Simulation summary

Within r²SCAN, ZnPd3NiSr5 (space group Cmc2_1) is found to have a cell volume per atom of 27.8 A^3/atom. Within r²SCAN+rVV10, AlCdMg2LiS5(110) surface (space group Cc) is found to have a surface energy σ of 0.61 J/m^2. Mo9O23F8 (space group Pc) was studied in r²SCAN+U+rVV10, where its bulk modulus B equals 40 GPa. Within r²SCAN, PtBeBr6(1-10) surface (space group P1) is found to have a surface energy σ of 0.04 J/m^2. Within r²SCAN, V2Ba4O8Te (space group C2/m) is found to have a magnetic moment of 0.00 μB/atom. Within r²SCAN+rVV10, Hf2CuBi2 (space group I4/mmm) is found to have an E_f of -0.11 eV per atom. Within r²SCAN+rVV10, Sn6TiO8 (space group I-4) is found to have a cell volume per atom of 18.8 A^3/atom. BeZn3Te4 (space group P3m1) was studied in r²SCAN+rVV10, where its cell volume per atom equals 26.7 A^3/atom. Within r²SCAN, Zn4Be7Ni (space group R-3m) is found to have a magnetic moment of 0.00 μB/atom. corundum-type Nb2Mg4O9 was studied in r²SCAN+rVV10, where its magnetic moment equals 0.00 μB/atom. Within r²SCAN, AuMnB(170) surface (space group Cmcm) is found to have a vacuum work function of 4.70 eV. Within r²SCAN, a neutral O-site vacancy in ScSr2AsO6 (space group Fm-3m) (O-rich growth conditions) is found to have a formation enthalpy of 4.63 eV. 2H delafossite CuYO2 was studied in r²SCAN, where its self-trapping energy of the hole polaron equals 0.19 eV and its depth of the hole polaron level equals 0.75 eV. Within r²SCAN, Al6Fe5 (space group Immm) is found to have a largest site-resolved magnetic moment of 2.47 Bohr magnetons, a saturation magnetisation μ_0M_s of 0.00 T, a Fermi-level spin polarization magnitude of 0.00 % and a lowest energy among non-FM spin configurations, referenced to FM of -16 meV per magnetic atom. IrNi8Co3Sb12 (space group P-31m) was studied in r²SCAN (remark: the magnetic order is undecided), where its magnetic moment equals 0.00 μB/atom. Within r²SCAN+rVV10, Be2ReO2HN2 (space group Pmn2_1) is found to have a magnetic moment of 0.00 μB/atom. Within r²SCAN, Nb2CaO4(110) surface (space group Cmcm) is found to have a surface energy σ of 0.92 J/m^2. CoAs (space group Pnma) was studied in r²SCAN, where its shear modulus G equals 87 GPa and its modulus of elasticity equals 220 GPa. ZnNb4C3 (space group P6_3/mmc) was studied in r²SCAN, where its calculated VBM–CBM gap equals 0.00 eV. Nb8Ba8K8PoS31 (space group Pm) was studied in HSEsol, where its calculated VBM–CBM gap equals 2.74 eV. Rb8K6Si4Te3F24 (space group R-3m) was studied in r²SCAN, where its magnetic moment equals 0.00 μB/atom. Within r²SCAN+rVV10, La2O7C2(100) surface (space group P4_2/m) is found to have a surface energy σ of 0.26 J/m^2. Ni5Zn8 (space group I-43m) was studied in r²SCAN, where its ρ equals 8.53 g cm⁻³, its ΔE vs. competing phases equals 43 meV atom⁻¹, its atomization energy per atom equals 2.88 eV per atom and its D(EF) equals 0.50 per eV per atom. SrRu2O6 (space group P-31m) was studied in r²SCAN, where its cell volume per atom equals 13.8 A^3/atom.